DFT results

Crystal & Space group & Case & Functional & Remark & Result \\
\hline
Zn2BeCdO4 & I-42m, No. 121 & - & r2SCAN & without LO-TO splitting & highest Γ-point phonon frequency 673 cm^-1 \\
Mg2CdTeSe2 & Cc & - & LDA & - & formation enthalpy -0.86 eV/atom \\
ScGaLi2O4 & P2/m, No. 10 & - & HSE06 & - & formation enthalpy -2.54 eV/atom \\
Hf2Sn & I4/mcm & - & PBEsol & without LO-TO splitting & highest Γ-point phonon frequency 256 cm^-1 \\
YRhPtPd & Pmmm & - & r2SCAN+SOC & - & near-Fermi-level density of states (DOS, window half-width ≈ 0.2 eV) 1.029 states/eV per atom; mean Fermi velocity ⟨v_F⟩ 3.341 10⁵ m/s \\
NaKRbAs & P63mc, No. 186 & in the unit cell of RbKNaSb & PBEsol & without LO-TO splitting & highest Γ-point phonon frequency 123 cm^-1 \\
Zr2Ta2GeSi & P4mm, No. 99 & - & optPBE-vdW & - & volume per atom 18.3 Å³ per atom \\
Fe2CaSi2 & I4/mmm, No. 139 & uniaxial [100] strain of +2% & HSE06 & doubtful; without LO-TO splitting & highest Γ-point phonon frequency 368 cm^-1 \\
SnPd2La2As & P-6m2, No. 187 & at 2 gigapascals & PBEsol & - & theoretical energy band gap 0.00 eV \\
Al2Ag2SeS3 & C2, No. 5 & - & HSE06 & - & maximum phonon frequency at Γ (simulation cell) 437.0 cm^-1 \\
In6N3S2O & C2/m, No. 12 & - & SevenNet-l3i5 (machine-learned potential) & - & formation enthalpy -0.07 eV/atom \\
Al3Rh2Mn & P4/mmm, No. 123 & +1.5% biaxial strain in (001), no Poisson relaxation & revTPSS & - & net magnetization 0.40 Bohr magnetons per atom \\
BeS & P42/mnm, No. 136 & uniaxial [001] strain of -0.5% & r2SCAN & - & ⟨ε_⊥⟩ 0.129 % \\
Zn2PdBaSi & I4mm, No. 107 & under +3% shear between [110] and [001] & r2SCAN & without LO-TO splitting & highest Γ-point phonon frequency 269 cm^-1 \\
InAsO4 & I41/a, No. 88 & - & LDA & - & lowest Γ-point phonon frequency excluding acoustic modes (imaginary reported as negative) 124.8 cm^-1 \\
V5Sc & Cmmm, No. 65 & - & MVS & - & near-Fermi-level density of states (DOS, window half-width ≈ 0.2 eV) 1.510 states/eV per atom \\
AlScN2 & P4/mmm, No. 123 & at 8 gigapascals & PBEsol & - & theoretical smallest direct gap 0.528 eV \\
PtCdAgZn & P4mm & - & PBEsol & - & near-Fermi-level density of states (DOS, window half-width ≈ 0.2 eV) 0.311 states/eV per atom; Hill-averaged shear modulus G_H 30.46 GPa; VRH-averaged elastic modulus E 83.94 GPa; single-crystal elastic constant C11 167.7 GPa; single-crystal elastic constant C12 79.28 GPa; single-crystal elastic constant C13 104.6 GPa \\
Re3S5Te & Cm & - & rev-vdW-DF2 & - & near-Fermi-level density of states (DOS, window half-width ≈ 0.4 eV) 0.529 states/eV per atom \\
GaPSSe3 & P1, No. 1 & in the unit cell of GaAsSSe3 & PBEsol & without LO-TO splitting & highest Γ-point phonon frequency 492 cm^-1 \\
Pd3Sc2Mg & P4/mmm, No. 123 & - & TPSS & doubtful: it includes the strain energy of another functional's geometry & formation enthalpy -0.82 eV/atom \\
SiGeS2Se2 & P21, No. 4 & - & DD-RSH-CAM & - & theoretical energy band gap 3.72 eV \\
Sb2S2Te & R-3m, No. 166 & - & LDA & - & theoretical smallest direct gap 0.766 eV \\
Pt4LaCa & F-43m, No. 216 & - & r2SCAN & - & volume per atom 19.3 Å³ per atom \\
GaCuTi4C2 & P-6m2, No. 187 & - & optB86b-vdW & doubtful: it includes the strain energy of another functional's geometry & formation enthalpy -0.65 eV/atom \\
CdZn4Se4Te & R3m & at 2 GPa & PBEsol+U & - & volume per atom 23.4 Å³ per atom \\
PtHf2S6 & P-3m1, No. 164 & uniaxial [11-20] strain of -1% & GLLB-SC & - & theoretical smallest direct gap 2.255 eV \\
Li5PS & P4/mmm, No. 123 & uniaxial [001] strain of -0.8% & HSE06 & - & theoretical energy band gap 2.16 eV \\
half-Heusler PtHfGe & - & - & PBEsol & - & theoretical energy band gap 1.16 eV \\
Ba3SiSe2S2O & Cm, No. 8 & - & WC & doubtful: it includes the strain energy of another functional's geometry & enthalpy of mixing ΔH_mix from the R3m end members Ba3SiS4O and Ba3SiSe4O -4.447 meV atom⁻¹ \\
BeCd2ZnTe4 & R3m & - & r2SCAN & - & theoretical energy band gap 1.54 eV \\
AuMg3Zn2 & Amm2 & - & vdW-DF3-opt2 & - & formation enthalpy -0.24 eV/atom \\